PBEsol gives barium difluoride (Fm3̄m, no. 225) (CaF2-type, under uniaxial tensile stress along [111]) a true tensile stress at 15% strain of 5.62 GPa and a true tensile stress at 17.5% strain of 5.43 GPa.

r2SCAN predicts that IrAl3 (P63/mmc) (Na3As-type structure, in tension along [2-1-10], other stresses relaxed) (remark: past the first instability in r2SCAN) has a true tensile stress at 5% strain of 7.92 GPa, a true tensile stress at 7.5% strain of 12.2 GPa, a true tensile stress at 10% strain of 15.9 GPa, a true tensile stress at 12.5% strain of 18.9 GPa, a true tensile stress at 15% strain of 21.1 GPa and a true tensile stress at 17.5% strain of 22.3 GPa.

r2SCAN gives gallium mononitride (F4̄3m, no. 216) (tensile loading in the [110] direction, uniaxial stress state) a true tensile stress at 15% strain of 29.4 GPa, a true tensile stress at 17.5% strain of 31.6 GPa, a true tensile stress at 20% strain of 33.2 GPa, a true tensile stress at 22.5% strain of 34.2 GPa, a true tensile stress at 25% strain of 34.9 GPa and a true tensile stress at 27.5% strain of 35.0 GPa.

PBEsol predicts that elemental ruthenium (Fm3̄m, no. 225) (tensile loading in the [211] direction, uniaxial stress state) (remark: past the first instability in r2SCAN) has a true tensile stress at 7.5% strain of 31.4 GPa, a true tensile stress at 10% strain of 38.4 GPa, a true tensile stress at 12.5% strain of 43.7 GPa, a true tensile stress at 15% strain of 47.1 GPa, a true tensile stress at 17.5% strain of 49.1 GPa and a true tensile stress at 20% strain of 49.1 GPa.

r2SCAN predicts that copper monoiodide (F4̄3m, no. 216) (tensile loading in the [100] direction, uniaxial stress state) (remark: past the first instability in r2SCAN) has a true tensile stress at 30% strain of 9.84 GPa, a true tensile stress at 32.5% strain of 10.6 GPa, a true tensile stress at 35% strain of 11.2 GPa, a true tensile stress at 37.5% strain of 11.9 GPa, a true tensile stress at 40% strain of 12.4 GPa and a true tensile stress at 42.5% strain of 12.9 GPa.

PBEsol gives CdSe (P63mc) (wurtzite structure, in tension along [0001], other stresses relaxed) a true tensile stress at 1% strain of 0.60 GPa, a true tensile stress at 2.5% strain of 1.52 GPa, a true tensile stress at 5% strain of 3.09 GPa, a true tensile stress at 7.5% strain of 4.69 GPa, a true tensile stress at 10% strain of 6.23 GPa and a true tensile stress at 12.5% strain of 7.60 GPa.

RPBE predicts that vanadium aluminium carbide (P6₃/mmc, no. 194) (MAX-phase structure under uniaxial tensile stress along [0001], lateral and shear stresses relaxed to zero) has a true tensile stress at 1% strain of 2.63 GPa, a true tensile stress at 2.5% strain of 6.42 GPa, a true tensile stress at 5% strain of 12.4 GPa, a true tensile stress at 7.5% strain of 17.7 GPa, a true tensile stress at 10% strain of 22.2 GPa and a true tensile stress at 12.5% strain of 25.6 GPa.

r2SCAN+rVV10 gives stannic sulfide (P3̄m1, no. 164) (1T, uniaxial stress, tensile along [21̄1̄0], other stress components fully relaxed) (remark: past the first instability in r2SCAN+rVV10) a true tensile stress at 32.5% strain of 12.2 GPa and a true tensile stress at 35% strain of 12.0 GPa.

RPBE predicts that ordered Ge-for-W substitution (1 per 16 W sites) in wolfram (Im3̄m, no. 229) (neutral W₁₅Ge supercell, space group Pm-3m, uniaxial tension along [100], transverse stresses relaxed) has a true tensile stress at 1% strain of 3.22 GPa, a true tensile stress at 2.5% strain of 7.65 GPa, a true tensile stress at 5% strain of 13.7 GPa, a true tensile stress at 7.5% strain of 18.2 GPa, a true tensile stress at 10% strain of 20.4 GPa and a true tensile stress at 12.5% strain of 21.6 GPa.

PBEsol predicts that zinc monosulfide (P6₃mc, no. 186) (wurtzite-type, stretched along [21̄1̄0] with transverse and shear stresses relaxed to zero) has a true tensile stress at 1% strain of 0.91 GPa, a true tensile stress at 2.5% strain of 2.24 GPa, a true tensile stress at 5% strain of 4.29 GPa, a true tensile stress at 7.5% strain of 6.06 GPa, a true tensile stress at 10% strain of 7.64 GPa and a true tensile stress at 12.5% strain of 8.88 GPa.

PBEsol gives ordered As-for-P substitution (1 per 8 P sites) in indium monophosphide (F4̄3m, no. 216) (F4̄3m In₈P₇As cell, zero net charge, [111] tensile loading, transverse and shear stresses relaxed) a true tensile stress at 15% strain of 11.9 GPa, a true tensile stress at 17.5% strain of 12.2 GPa, a true tensile stress at 18.8% strain of 11.9 GPa and a true tensile stress at 20% strain of 11.5 GPa.

PBEsol predicts that niobium trialuminide (I4/mmm, no. 139) (D0_22, constant P = −2 GPa, tension ∥ [001], other stress components relaxed, stress and strain relative to the hydrostatic reference) (remark: past the first instability in r2SCAN) has a true tensile stress at 17.5% strain of 27.5 GPa, a true tensile stress at 20% strain of 28.6 GPa, a true tensile stress at 22.5% strain of 29.2 GPa, a true tensile stress at 25% strain of 29.3 GPa, a true tensile stress at 27.5% strain of 28.9 GPa and a true tensile stress at 30% strain of 28.3 GPa.